Calculated properties

Within r2SCAN, a neutral V_N center in Hf3Ti3N5 (hafnium titanium nitride) (No. 8) is found to have an energy of a vacancy of the most electronegative element of 3.59 eV and a change of the net moment by a vacancy of 0.00 μB.

Interstitial O in Hf9Pd4Au (P4/mmm) was studied in r2SCAN, where its binding energy of one added O atom equals 5.26 eV, its volume that one added O atom takes up equals 9.0 Å³ and its change of the cell's net moment with one O atom added equals 0.00 μB.

The (111) surface of Sc5Ir4Ga (P4/m) was studied in r2SCAN, where its surface energy equals 1.85 J/m².

Within r2SCAN, LiGdCu8Sb6F48 (R-3) is found to have an energy of formation of -2.32 eV per atom.

Within r2SCAN+rVV10, RaSrTi2O6 (radium strontium titanium oxide) (No. 221) is found to have a volume of 12.5 Å³ per atom.

Within r2SCAN, FNa3Se (No. 221) is found to have a shear modulus of 27 GPa and a Young's modulus of 66 GPa.

Within an estimate of Ce³⁺'s light (r2SCAN+U ΔSCF and a learned potential's force constants), Ca3Li4N6Si2 (No. 12) is found to have an estimated Stokes shift of Ce³⁺ of 0.31 eV and an estimated width of each of Ce³⁺'s two emission bands at 300 K of 235 meV.

Within r2SCAN, a neutral V_O center in SrLa2Al3O9 (strontium lanthanum aluminum oxide) (No. 123) (O-rich regime) is found to have a defect formation energy of 0.04 eV.

Within r2SCAN+rVV10, FeW4(N3)23NF (P1) is found to have a bulk modulus of 12 GPa.

PbCu16In8B7Se31Br (P1) was studied in r2SCANh, where its volume equals 21.2 Å³ per atom.

Within the study of doping limits (r2SCAN, against HSE06's band edges), BaHoCuS3 (barium holmium copper sulfide) (No. 63) is found to have a n-type doping limit below the conduction-band bottom of 0.34 eV and a p-type doping limit above the valence-band top of -0.42 eV.

RbNbSe2 (rubidium niobium selenide) (No. 194) was studied in r2SCAN+rVV10, where its shear modulus equals 40 GPa and its Young's modulus equals 99 GPa.

Within r2SCAN, the Ba-Cu compound BaCu11 (No. 141) is found to have a net moment of 0.00 μB per atom.

Within r2SCAN, BaPt3P2 (C2/m) is found to have a density of 10.71 g/cm³, an energy above competing phases of -24 meV/atom and a cohesive energy of 5.25 eV/atom.

Within r2SCAN+rVV10, Li3Sb4O12 (P-1) is found to have a volume of 11.7 Å³ per atom.

Within r2SCAN+rVV10, K6Au2PbO2 (potassium gold lead oxide) (No. 227) is found to have a density of 4.80 g/cm³, an energy above competing phases of 32 meV/atom and a cohesive energy of 2.77 eV/atom.

The (010) face of CaMgCd2S4 (calcium magnesium cadmium sulfide) (No. 7) was studied in r2SCAN+rVV10, where its surface energy equals 0.58 J/m².

Within r2SCAN, the Ac-Pd-Tl compound AcPdTl (No. 62) is found to have an energy of formation of -0.69 eV per atom.

Within r2SCAN, Ta2NbC3 (tantalum niobium carbide) (No. 139) is found to have a bulk modulus of 330 GPa.

the Sc-Au-Pb compound ScAuPb (No. 216) was studied in r2SCANh, where its net moment equals 0.00 μB per atom.

Within r2SCAN+rVV10, Cs2Ge2O7Si (No. 5) is found to have an energy of formation of -2.19 eV per atom.

Cd2TeSe (Cmmm) was studied in r2SCAN+rVV10, where its net moment equals 0.00 μB per atom.

CaIr2O4 (calcium iridium oxide) (No. 227) was studied in r2SCAN, where its volume equals 12.9 Å³ per atom.

ZnBe3Se4 (zinc beryllium selenide) (No. 25) was studied in r2SCAN+rVV10, where its density equals 4.63 g/cm³, its energy above competing phases equals 17 meV/atom and its cohesive energy equals 3.92 eV/atom.

Within rev-vdW-DF2, Bi2S2Te (No. 150) is found to have an energy of formation of -0.33 eV per atom.

CaYAlO4 (calcium yttrium aluminum oxide) (No. 63) was studied in r2SCAN, where its density equals 4.67 g/cm³, its energy above competing phases equals 27 meV/atom and its cohesive energy equals 6.51 eV/atom.

Within HSE06, Cl2Ga2O5Sr3 (No. 139) is found to have a calculated least direct gap of 4.34 eV, a calculated band gap with spin-orbit coupling of 3.65 eV, a density of 4.92 g/cm³ and an energy above competing phases of 67 meV/atom.

The (110) face of Zr-Au compound ZrAu (No. 99) was studied in r2SCAN, where its surface energy equals 1.46 J/m².

K4Cu3NiS5 (potassium copper nickel sulfide) (No. 6) was studied in r2SCAN (remark: the magnetic order is undecided), where its net moment equals 0.08 μB per atom.

As4BrC12F31N12 (1-10) (No. 1) was studied in r2SCAN+rVV10, where its surface energy equals 0.13 J/m².

Te3S2O15 (C2/c) was studied in HSE06, where its calculated band gap equals 2.08 eV.

BInNNbO3 (No. 143) was studied in r2SCAN, where its bulk modulus equals 40 GPa.